Crystal & Symmetry & Case & Theory & Remark & E$_{vac}$ − E$_{VBM}$ [eV] \\
\hline
WSTe & - & atomically thin sheet & DFT (LDA) & doubtful & 6.02 \\
monoclinic Ga$_2$Al$_3$AsSb$_4$(010) slab & #8 & 8.6 Å thick & sX-LDA & - & 5.34 \\
rhombohedral CdGa$_4$Bi$_4$S(010) slab & #160 & 8.9 Å thick & BEEF-vdW & - & 4.56 \\
Cs$_3$Rb$_3$Bi$_2$ & - & film, in (11$\bar{2}$0) orientation,, approx. thickness 10 Å, Na instead of the outermost Cs & DFT-r2SCAN & - & 2.20 \\
AgP3O8 & C2/m & (110) surface, 8.2 Å film & mBEEF & - & 6.80 \\
anticotunnite Li$_2$O(001) slab & - & 14.6 Å thick & DFT-r2SCAN & - & 3.99 \\
tetragonal RbCaCl$_3$(100) slab & #127 & 11.1 Å thick & DFT-r2SCAN & - & 7.38 \\
Cu$_2$ZrS$_3$ & - & atomically thin sheet & DFT-r2SCAN & - & 5.45 \\
MgPbSnSe3 & P3m1 & (11-20) surface, 6.2 Å film & HSEsol & - & 4.92 \\
trigonal Ba$_2$SeH$_2$(10$\bar{1}$1) slab & #164 & 6.9 Å thick & DFT-HSE06 & - & 4.09 \\
tetragonal Zr$_2$Ni$_2$GaSb(110) slab & #122 & 4.2 Å thick & DFT-r2SCAN & - & 3.84 \\
rhombohedral Mg$_2$Cd$_3$Se$_3$Te$_2$(11$\bar{2}$0) slab & #160 & 4.4 Å thick & HISS & - & 6.61 \\
Pb2CdS3 & Cmcm & (001) surface, 5.8 Å film & DFT-r2SCAN & - & 4.79 \\
monoclinic Sc$_2$In$_3$GaN$_6$(100) slab & #12 & 9.6 Å thick & HISS+SOC & - & 4.66 \\
monoclinic ZrSi$_2$O$_6$(001) slab & #15 & 10.2 Å thick & N12-SX & - & 7.67 \\
orthorhombic YCuO$_3$(100) slab & #62 & 6.2 Å thick & DFT-r2SCAN & - & 6.18 \\
orthorhombic MgCd$_2$S$_3$(010) slab & #71 & 10.7 Å thick & DFT-PBEsol & - & 5.17 \\
monoclinic SrMoO$_4$(001) slab & #14 & 3.5 Å thick & DFT-r2SCAN & - & 7.47 \\
NaGeP & P63mc & (10-10) surface, 12.5 Å film & DFT-PBEsol & - & 3.86 \\
monoclinic K$_2$Na$_2$ThO$_4$(001) slab & #12 & 21.3 Å thick & rMS-RPBEl & - & 2.40 \\
monoclinic LaAlO$_3$(001) slab & #15 & 11.3 Å thick & DFT-PBEsol & - & 4.93 \\
AgAsO3 & C2/m & (110) surface, 12.2 Å film & HISS & - & 7.78 \\
trigonal CsMoTeO$_6$(11$\bar{2}$0) slab & #149 & 10.7 Å thick & DFT-r2SCAN & - & 7.34 \\
monoclinic In$_3$Al$_2$AsSb$_4$(100) slab & #5 & 19.8 Å thick & mBEEF & - & 5.04 \\
CsAuF6 & R-3m & (11-20) surface, 12.1 Å film & DFT-r2SCAN & - & 9.15 \\
α-quartz GeO$_2$(10$\bar{1}$1) slab & - & 13.8 Å thick & AM05 & - & 7.39 \\
α-V$_2$O$_5$(100) slab & - & 5.3 Å thick & DFT-r2SCAN & - & 8.66 \\
hexagonal LiAuC$_2$(11$\bar{2}$0) slab & #187 & 9.4 Å thick & DFT (LDA) & - & 6.14 \\
orthorhombic ZnGeN2 & Pna21 & (010) surface, 6.4 Å film & DFT-HSE06 & - & 6.77 \\
trigonal Cs$_3$RbNa$_2$As$_2$(11$\bar{2}$0) slab & #156 & 8.1 Å thick & MS-B86bl & - & 1.98 \\
GaAlN2 & Pna21 & (010) surface, 6.3 Å film & TASK & - & 5.88 \\
SrAlSiH & - & film, in (11$\bar{2}$0) orientation,, approximately 8 Å thick & mBEEF & - & 4.33 \\